r2SCAN+rVV10//rev-vdW-DF2 gives the reaction H2* → 2 H* on Ru(0001) precovered with 1.3 (Cp) per nm² (1.59 nm² cell) (remark: the same calculation in rev-vdW-DF2 missed its lab check on clean surfaces' barriers; the clean surface's cell may differ in width) an energy of the transition state less that on the clean surface, both relative to the gas of 0.03 eV.
rev-vdW-DF2 predicts that the formation of CH2OH* and H* from CH3OH* on the Mo(110) slab with Cp preadsorbed at a surface density of 2.3 nm⁻² (slab area 1.75 × 10⁻¹⁴ cm² per cell) (remark: this method missed its lab check on clean surfaces' barriers; the clean surface's cell may differ in width) has an energy of the transition state less that on the clean surface, both relative to the gas of 0.15 eV.
RPBE//rev-vdW-DF2 gives the reaction Ir(MeCp)(chd)* → Ir(cyclo[CH2CHCHCHCHCH])(MeCp)* + H* on Ir(111) precovered with 1.2 (MeCp) per nm² (1.61 nm² cell, chd: 1,3-cyclohexadiene) (remark: it binds differently on the clean surface) an energy of the transition state less that on the clean surface, both relative to the gas of 0.83 eV.
optB88-vdW//rev-vdW-DF2 predicts that the reaction Ni(CO)4* → Ni(CO)3* + CO* on Ni/Si-terminated NiSi(111) precovered with 2.6 H per nm² (slab area 1.16 × 10⁻¹⁴ cm² per cell) (remark: the same calculation in rev-vdW-DF2 missed its lab check on clean surfaces' barriers; only an estimate, as no saddle converged; the clean surface's value is doubtful) has an energy of the transition state less that on the clean surface, both relative to the gas of 0.02 eV.